Relaxed structures from a DFT study of Bi on Ge's site at the 90° Shockley partial in Ge (Fd-3m)

They can include metastable forms and reference structures, such as a clean host or a free molecule. Learned potentials proposed many of the starting structures, and made any amorphous part.

The defect in the dipole's cell (BiGe575, charge -1), relaxed in r2SCAN:
576
Lattice="19.6782 -19.7375 0.0104 21.9969 19.7375 -0.0297 0 0 16.0607" pbc="T T T"
Ge 20.521 -16.856 0.015
Ge 22.798 -16.016 0.014
Ge 22.7 -13.559 0.011
Ge 15.746 -13.548 0.01
Ge 18.065 -12.727 0.016
Ge 24.978 -12.692 0.008
Ge 18.029 -10.26 0.012
Ge 24.949 -10.251 0.005
Ge 20.349 -9.445 0.009
Ge 20.375 -6.983 0.01
Ge 27.267 -6.996 -0.003
Ge 22.698 -6.163 0.006
Ge 29.576 -6.196 0.02
Ge 8.612 -6.136 0.004
Ge 15.734 -6.149 0.003
Ge 29.606 -3.752 0.03
Ge 15.833 -3.681 0.002
Ge 22.798 -3.702 0.006
Ge 3.83 -2.877 0.015
Ge 18.205 -2.875 0.003
Ge 25.128 -2.883 -0.004
Ge 18.521 -0.423 0.007
Ge 1.135 0.414 0.029
Ge 20.854 0.419 -0.012
Ge 7.678 2.92 -0.007
Ge 21.149 2.87 -0.004
Ge 14.36 3.02 0.014
Ge 30.554 3.59 0.007
Ge 23.494 3.7 -0.006
Ge 16.662 3.765 0
Ge 30.644 6.096 0.02
Ge 16.723 6.2 0.004
Ge 23.61 6.161 -0.006
Ge 19.029 7.005 -0.004
Ge 25.952 6.974 -0.004
Ge 25.984 9.444 -0.009
Ge 12.161 9.457 -0.013
Ge 19.05 9.452 -0.001
Ge 14.46 10.254 0.024
Ge 21.353 10.278 -0.011
Ge 28.315 10.267 0.002
Ge 21.318 12.734 -0.013
Ge 28.29 12.745 -0.013
Ge 16.721 13.508 -0.013
Ge 23.622 13.562 -0.016
Ge 23.526 16.023 -0.017
Ge 18.906 16.816 -0.017
Ge 3.5 -0.414 0.079
Ge 7.952 0.453 0.068
Ge 14.434 12.686 0.06
Ge 31.918 -2.982 0.163
Ge 13.926 0.643 0.271
Ge 32.467 -0.633 0.696
Ge 11.606 0.651 1.299
Ge 34.793 -0.608 1.727
Ge 11.046 3.002 1.837
Ge 12.198 -6.074 1.943
Ge 12.234 -3.57 1.869
Ge 24.334 0.407 1.939
Ge 8.72 7.069 1.937
Ge 17.069 -16.865 2.024
Ge 19.357 -16.016 2.026
Ge 19.239 -13.559 2.021
Ge 26.129 -13.525 2
Ge 14.557 -12.729 2.026
Ge 21.541 -12.734 2.017
Ge 21.501 -10.278 2.014
Ge 14.53 -10.247 2.009
Ge 28.38 -10.248 1.983
Ge 30.693 -9.494 2.003
Ge 9.837 -9.423 2.022
Ge 16.864 -9.43 2.023
Ge 23.803 -9.448 2.015
Ge 30.684 -7.075 2.012
Ge 16.888 -6.958 2.023
Ge 23.822 -7 2.013
Ge 9.844 -6.916 2.009
Ge 19.23 -6.154 2.02
Ge 26.128 -6.191 2.006
Ge 5.034 -3.687 2.029
Ge 19.331 -3.691 2.021
Ge 26.205 -3.746 2.007
Ge 28.509 -2.959 2.045
Ge 35.221 -3.006 2.012
Ge 21.677 -2.869 2.013
Ge 7.353 -2.823 2.039
Ge 14.678 -2.811 1.989
Ge 28.733 -0.516 1.963
Ge 21.965 -0.417 1.99
Ge 17.492 0.426 2.038
Ge 39.374 0.407 1.988
Ge 4.275 2.889 2.014
Ge 17.72 2.882 2.012
Ge 24.649 2.86 1.991
Bi 34.127 3.51 1.975
Ge 27.042 3.645 1.986
Ge 20.04 3.705 2.008
Ge 6.517 3.771 1.98
Ge 13.274 3.898 1.994
Ge 27.126 6.127 1.994
Ge 20.149 6.162 2.003
Ge 13.302 6.303 2.009
Ge 34.188 6.278 2.001
Ge 29.483 6.934 2.038
Ge 15.611 7.034 2.012
Ge 22.468 6.993 2.002
Ge 29.507 9.438 2.007
Ge 15.614 9.46 2.025
Ge 22.502 9.454 2
Ge 17.906 10.278 2.006
Ge 24.823 10.279 1.998
Ge 17.868 12.721 2.006
Ge 24.798 12.746 1.996
Ge 20.157 13.546 1.999
Ge 27.117 13.582 1.997
Ge 20.059 15.994 1.992
Ge 22.335 16.843 1.99
Ge 22.025 19.305 2.001
Ge 32.972 -6.279 2.106
Ge 15.18 -0.382 2.082
Ge 4.674 0.437 2.085
Ge 31.411 2.66 2.12
Ge 32.957 -3.855 2.168
Ge 7.087 -0.352 2.192
Ge 31.002 0.267 2.424
Ge 11.745 -0.355 3.602
Ge 11.129 -2.76 3.907
Ge 38.201 -0.459 3.945
Ge 35.794 0.313 3.853
Ge 9.892 3.856 3.859
Ge 9.876 6.278 3.92
Ge 20.527 -16.851 4.034
Ge 22.803 -16.009 4.032
Ge 15.74 -13.568 4.033
Ge 22.695 -13.559 4.025
Ge 18.061 -12.742 4.028
Ge 24.981 -12.728 4.019
Ge 11.001 -10.266 4.038
Ge 18.03 -10.274 4.025
Ge 24.94 -10.286 4.018
Ge 20.35 -9.456 4.023
Ge 27.232 -9.469 4
Ge 13.339 -9.415 4.012
Ge 20.377 -6.995 4.022
Ge 27.231 -7.044 4.012
Ge 13.353 -6.913 3.985
Ge 29.541 -6.315 4.017
Ge 22.695 -6.167 4.02
Ge 15.716 -6.122 4.029
Ge 8.68 -6.049 4.029
Ge 29.562 -3.912 4.031
Ge 36.336 -3.773 4.043
Ge 22.794 -3.711 4.017
Ge 15.789 -3.642 4.035
Ge 8.67 -3.529 4.018
Ge 3.801 -2.885 4.027
Ge 18.182 -2.86 4.032
Ge 25.114 -2.891 4.012
Ge 3.48 -0.421 4.033
Ge 25.332 -0.434 3.989
Ge 1.154 0.424 4.01
Ge 20.87 0.415 4.035
Ge 27.644 0.367 3.95
Ge 28.119 2.804 4.047
Ge 14.297 2.91 3.978
Ge 21.162 2.87 4.012
Ge 7.628 3.018 4.014
Ge 16.608 3.713 4.015
Ge 23.508 3.697 4.003
Ge 37.88 3.701 4.013
Ge 16.702 6.166 4.018
Ge 23.622 6.164 4.004
Ge 19.012 6.983 4.01
Ge 25.966 6.979 4.002
Ge 32.986 6.975 4.045
Ge 12.163 7.072 4.013
Ge 19.039 9.434 4.009
Ge 12.154 9.49 4.022
Ge 26.003 9.459 4
Ge 14.467 10.243 4.041
Ge 21.343 10.267 4.01
Ge 28.34 10.299 4.011
Ge 21.31 12.723 4.007
Ge 28.338 12.794 4
Ge 16.719 13.522 4.022
Ge 23.611 13.552 4.002
Ge 23.506 16.009 3.998
Ge 18.91 16.831 4.001
Ge 18.499 -0.408 4.085
Ge 14.037 0.45 4.06
Ge 35.616 2.77 4.135
Ge 30.64 6.085 4.071
Ge 14.45 12.664 4.078
Ge 31.793 -3.017 4.191
Ge 30.532 3.58 4.196
Ge 8.053 0.629 4.297
Ge 31.216 -0.673 4.738
Ge 10.363 0.641 5.337
Ge 28.901 -0.655 5.762
Ge 39.363 0.409 5.949
Ge 10.927 2.982 5.865
Ge 19.234 -13.564 6.041
Ge 26.126 -13.511 6.04
Ge 14.561 -12.733 6.039
Ge 21.537 -12.738 6.036
Ge 14.53 -10.254 6.016
Ge 21.498 -10.282 6.034
Ge 28.385 -10.261 6.002
Ge 23.8 -9.457 6.026
Ge 30.685 -9.466 6.039
Ge 9.832 -9.421 6.045
Ge 16.864 -9.442 6.03
Ge 16.89 -6.973 6.025
Ge 23.815 -7.01 6.028
Ge 30.677 -7.047 6.049
Ge 9.842 -6.92 6.036
Ge 19.231 -6.165 6.028
Ge 26.12 -6.208 6.021
Ge 12.192 -6.081 6.01
Ge 26.175 -3.774 6.024
Ge 5.017 -3.707 6.023
Ge 19.337 -3.705 6.026
Ge 12.22 -3.58 5.98
Ge 28.477 -3.033 6.014
Ge 21.682 -2.877 6.028
Ge 35.168 -2.941 6.035
Ge 7.318 -2.819 6.016
Ge 34.89 -0.48 5.962
Ge 21.976 -0.426 6.037
Ge 24.306 0.418 6.02
Ge 4.279 2.899 6.029
Ge 17.705 2.875 6.025
Ge 24.614 2.87 6.027
Ge 13.235 3.743 5.994
Ge 20.036 3.698 6.017
Ge 26.98 3.682 6.032
Ge 6.527 3.793 6.042
Ge 34.24 6.15 6.022
Ge 13.27 6.188 6.004
Ge 20.145 6.159 6.017
Ge 27.112 6.152 6.019
Ge 8.735 7.046 5.956
Ge 15.576 6.99 6.026
Ge 22.469 6.983 6.014
Ge 15.596 9.429 6.044
Ge 22.502 9.445 6.013
Ge 29.498 9.455 6.025
Ge 17.897 10.247 6.017
Ge 24.823 10.266 6.011
Ge 17.871 12.689 6.014
Ge 24.792 12.733 6.006
Ge 20.151 13.551 6.013
Ge 27.108 13.565 6.006
Ge 20.062 16.007 6.013
Ge 22.341 16.85 6.007
Ge 22.047 19.317 5.984
Ge 17.063 -16.861 6.052
Ge 19.357 -16.024 6.051
Ge 32.976 -6.276 6.093
Ge 32.949 -3.857 6.149
Ge 14.632 -2.81 6.068
Ge 6.806 -0.382 6.126
Ge 4.503 0.433 6.066
Ge 17.32 0.432 6.095
Ge 31.991 2.787 6.136
Ge 34.319 3.668 6.062
Ge 29.467 6.965 6.052
Ge 14.895 -0.343 6.199
Ge 32.615 0.376 6.435
Ge 10.228 -0.385 7.614
Ge 10.849 -2.796 7.912
Ge 27.939 0.341 7.861
Ge 36.039 0.377 7.924
Ge 9.896 3.844 7.907
Ge 22.805 -16.015 8.049
Ge 22.702 -13.558 8.042
Ge 18.059 -12.734 8.049
Ge 24.98 -12.691 8.039
Ge 11.009 -10.29 8.046
Ge 18.024 -10.267 8.043
Ge 24.951 -10.25 8.037
Ge 13.345 -9.448 8.027
Ge 20.346 -9.448 8.041
Ge 27.252 -9.434 8.011
Ge 13.376 -6.96 8.001
Ge 20.374 -6.986 8.041
Ge 27.268 -6.995 8.028
Ge 15.73 -6.154 8.034
Ge 22.698 -6.164 8.038
Ge 8.61 -6.132 8.04
Ge 36.325 -3.804 8.016
Ge 8.526 -3.658 8.027
Ge 15.83 -3.685 8.034
Ge 22.801 -3.702 8.038
Ge 3.829 -2.876 8.047
Ge 18.202 -2.877 8.034
Ge 25.132 -2.879 8.03
Ge 18.518 -0.425 8.04
Ge 25.513 -0.435 7.962
Ge 38.344 -0.437 7.987
Ge 20.85 0.418 8.022
Ge 28.206 2.81 7.985
Ge 35.533 2.816 8.049
Ge 7.681 2.921 8.023
Ge 21.143 2.87 8.032
Ge 14.358 3.02 8.043
Ge 23.487 3.701 8.033
Ge 37.837 3.705 8.029
Ge 16.659 3.766 8.029
Ge 30.652 6.087 8.043
Ge 16.722 6.201 8.034
Ge 23.611 6.162 8.027
Ge 9.869 6.264 7.964
Ge 32.999 6.94 8.026
Ge 12.167 7.036 8.008
Ge 19.028 7.006 8.025
Ge 25.953 6.975 8.029
Ge 25.984 9.445 8.025
Ge 12.161 9.456 8.017
Ge 19.049 9.453 8.028
Ge 21.352 10.28 8.021
Ge 28.315 10.265 8.035
Ge 21.317 12.736 8.02
Ge 28.291 12.743 8.02
Ge 16.722 13.501 8.016
Ge 23.62 13.564 8.015
Ge 23.524 16.024 8.016
Ge 18.895 16.832 8.015
Ge 20.53 -16.855 8.055
Ge 15.742 -13.565 8.05
Ge 29.575 -6.195 8.052
Ge 29.607 -3.751 8.062
Ge 3.5 -0.413 8.111
Ge 1.136 0.414 8.064
Ge 7.952 0.454 8.098
Ge 30.619 3.584 8.071
Ge 14.461 10.252 8.054
Ge 14.434 12.683 8.09
Ge 31.918 -2.989 8.19
Ge 13.925 0.643 8.301
Ge 32.479 -0.647 8.717
Ge 11.606 0.652 9.33
Ge 34.792 -0.634 9.754
Ge 12.232 -3.571 9.9
Ge 11.045 3.003 9.868
Ge 26.131 -13.524 10.03
Ge 21.543 -12.73 10.048
Ge 14.506 -10.292 10.041
Ge 21.506 -10.273 10.044
Ge 28.381 -10.248 10.014
Ge 30.694 -9.495 10.034
Ge 23.808 -9.439 10.046
Ge 30.684 -7.078 10.042
Ge 23.832 -6.989 10.044
Ge 9.843 -6.921 10.04
Ge 26.141 -6.172 10.037
Ge 12.195 -6.075 9.973
Ge 26.231 -3.72 10.038
Ge 35.219 -3.023 10.04
Ge 21.672 -2.874 10.043
Ge 14.674 -2.812 10.02
Ge 28.802 -0.458 9.997
Ge 21.963 -0.42 10.021
Ge 24.334 0.406 9.97
Ge 39.37 0.416 10.02
Ge 4.285 2.89 10.043
Ge 17.714 2.882 10.042
Ge 24.654 2.858 10.021
Ge 34.172 3.533 10.029
Ge 27.051 3.644 10.018
Ge 20.031 3.707 10.039
Ge 6.525 3.772 10.01
Ge 13.274 3.899 10.025
Ge 27.131 6.126 10.024
Ge 34.167 6.057 10.026
Ge 20.147 6.163 10.034
Ge 13.301 6.303 10.04
Ge 15.611 7.034 10.043
Ge 22.467 6.994 10.032
Ge 8.721 7.069 9.967
Ge 29.509 9.43 10.039
Ge 22.5 9.455 10.03
Ge 17.906 10.277 10.037
Ge 24.821 10.281 10.029
Ge 17.868 12.718 10.036
Ge 24.796 12.747 10.026
Ge 20.154 13.554 10.029
Ge 27.115 13.583 10.028
Ge 20.052 16.005 10.021
Ge 22.331 16.846 10.021
Ge 22.02 19.307 10.032
Ge 17.058 -16.856 10.054
Ge 19.352 -16.015 10.056
Ge 19.242 -13.557 10.051
Ge 14.509 -12.789 10.054
Ge 16.843 -9.458 10.053
Ge 9.839 -9.431 10.054
Ge 16.876 -6.979 10.053
Ge 32.971 -6.283 10.136
Ge 19.22 -6.167 10.05
Ge 5.034 -3.686 10.059
Ge 19.325 -3.7 10.052
Ge 28.542 -2.917 10.077
Ge 7.352 -2.819 10.07
Ge 15.178 -0.383 10.112
Ge 4.677 0.439 10.116
Ge 17.489 0.426 10.068
Ge 31.708 2.758 10.145
Ge 29.492 6.924 10.067
Ge 15.613 9.46 10.056
Ge 32.954 -3.861 10.197
Ge 7.088 -0.35 10.223
Ge 31.093 0.352 10.45
Ge 11.746 -0.354 11.632
Ge 11.127 -2.758 11.936
Ge 35.76 0.345 11.858
Ge 9.894 3.856 11.891
Ge 24.984 -12.725 12.048
Ge 24.943 -10.283 12.047
Ge 27.235 -9.465 12.029
Ge 13.335 -9.423 12.039
Ge 27.235 -7.039 12.042
Ge 13.351 -6.918 12.012
Ge 29.545 -6.308 12.046
Ge 22.695 -6.166 12.05
Ge 22.797 -3.71 12.045
Ge 8.669 -3.527 12.046
Ge 25.119 -2.887 12.041
Ge 25.345 -0.431 12.015
Ge 38.177 -0.442 11.97
Ge 1.157 0.425 12.037
Ge 27.658 0.378 11.973
Ge 35.499 2.821 11.99
Ge 14.296 2.911 12.009
Ge 21.156 2.869 12.037
Ge 7.631 3.018 12.045
Ge 16.606 3.714 12.046
Ge 23.501 3.697 12.025
Ge 37.821 3.685 12.022
Ge 16.702 6.166 12.048
Ge 23.622 6.164 12.032
Ge 9.877 6.278 11.951
Ge 33 6.93 12.043
Ge 19.011 6.985 12.041
Ge 25.967 6.979 12.029
Ge 12.163 7.072 12.044
Ge 19.039 9.435 12.04
Ge 26.002 9.459 12.028
Ge 21.342 10.269 12.038
Ge 28.338 10.297 12.038
Ge 21.309 12.724 12.034
Ge 28.338 12.793 12.028
Ge 23.61 13.553 12.031
Ge 23.505 16.01 12.026
Ge 18.9 16.844 12.03
Ge 20.539 -16.85 12.052
Ge 22.811 -16.006 12.056
Ge 15.735 -13.583 12.051
Ge 22.698 -13.557 12.055
Ge 18.055 -12.748 12.056
Ge 11.007 -10.297 12.055
Ge 18.025 -10.281 12.054
Ge 20.346 -9.458 12.052
Ge 20.376 -6.997 12.051
Ge 15.712 -6.126 12.058
Ge 8.678 -6.046 12.054
Ge 29.57 -3.903 12.06
Ge 36.335 -3.781 12.07
Ge 15.786 -3.645 12.063
Ge 3.8 -2.885 12.056
Ge 18.179 -2.862 12.061
Ge 3.481 -0.421 12.061
Ge 18.497 -0.41 12.114
Ge 20.867 0.415 12.062
Ge 14.037 0.451 12.089
Ge 28.16 2.809 12.062
Ge 30.648 6.08 12.108
Ge 12.155 9.489 12.053
Ge 14.468 10.244 12.072
Ge 14.449 12.664 12.11
Ge 16.72 13.516 12.053
Ge 31.799 -3.004 12.219
Ge 30.604 3.576 12.185
Ge 8.054 0.63 12.328
Ge 31.234 -0.651 12.758
Ge 10.364 0.641 13.367
Ge 28.912 -0.647 13.785
Ge 10.927 2.982 13.898
Ge 17.068 -16.86 14.045
Ge 14.53 -10.253 14.043
Ge 28.386 -10.261 14.032
Ge 12.192 -6.08 14.036
Ge 12.22 -3.58 14.008
Ge 28.483 -3.026 14.042
Ge 7.318 -2.819 14.045
Ge 34.883 -0.484 13.969
Ge 24.308 0.418 14.041
Ge 39.363 0.409 13.97
Ge 24.615 2.87 14.039
Ge 13.236 3.743 14.026
Ge 20.035 3.698 14.045
Ge 26.979 3.683 14.034
Ge 34.324 3.668 14.015
Ge 13.27 6.188 14.036
Ge 20.145 6.158 14.046
Ge 27.111 6.152 14.047
Ge 34.241 6.15 14.045
Ge 8.735 7.046 13.986
Ge 22.469 6.983 14.042
Ge 22.502 9.445 14.041
Ge 17.897 10.247 14.05
Ge 24.822 10.266 14.039
Ge 17.87 12.689 14.048
Ge 24.792 12.733 14.035
Ge 20.151 13.549 14.04
Ge 27.108 13.566 14.034
Ge 20.064 16.005 14.034
Ge 22.342 16.849 14.035
Ge 22.048 19.317 14.008
Ge 19.361 -16.023 14.056
Ge 19.235 -13.563 14.066
Ge 26.126 -13.511 14.07
Ge 14.562 -12.731 14.056
Ge 21.537 -12.737 14.065
Ge 21.498 -10.281 14.062
Ge 23.801 -9.455 14.055
Ge 30.685 -9.466 14.069
Ge 9.83 -9.421 14.054
Ge 16.864 -9.442 14.059
Ge 16.89 -6.973 14.053
Ge 23.817 -7.008 14.057
Ge 30.676 -7.047 14.078
Ge 9.841 -6.92 14.054
Ge 32.974 -6.273 14.124
Ge 19.231 -6.165 14.057
Ge 26.122 -6.205 14.05
Ge 26.179 -3.77 14.053
Ge 5.018 -3.707 14.051
Ge 19.338 -3.705 14.054
Ge 21.683 -2.876 14.054
Ge 35.166 -2.944 14.055
Ge 14.631 -2.81 14.097
Ge 21.977 -0.425 14.062
Ge 4.504 0.433 14.095
Ge 17.32 0.431 14.124
Ge 4.279 2.9 14.057
Ge 17.705 2.874 14.054
Ge 6.527 3.793 14.072
Ge 15.577 6.99 14.058
Ge 29.466 6.966 14.08
Ge 15.596 9.429 14.076
Ge 29.497 9.456 14.052
Ge 32.945 -3.853 14.18
Ge 6.806 -0.382 14.156
Ge 14.895 -0.343 14.228
Ge 31.994 2.793 14.175
Ge 32.616 0.383 14.477
Ge 10.228 -0.386 15.644
Ge 10.85 -2.797 15.942
Ge 27.928 0.333 15.885
Ge 36.067 0.323 15.922
Ge 35.679 2.754 15.878
Ge 9.894 3.843 15.938
Ge 27.251 -9.435 16.04
Ge 13.378 -6.952 16.028
Ge 36.325 -3.794 16.046
Ge 38.369 -0.461 16.01
Ge 25.505 -0.438 15.987
Ge 28.165 2.805 15.997
Ge 37.907 3.725 16.035
Ge 9.868 6.264 15.995
Ge 12.167 7.037 16.038
Ge 32.988 6.981 16.028
Ge 11.003 -10.26 16.06
Ge 13.349 -9.438 16.053
Ge 8.527 -3.66 16.054
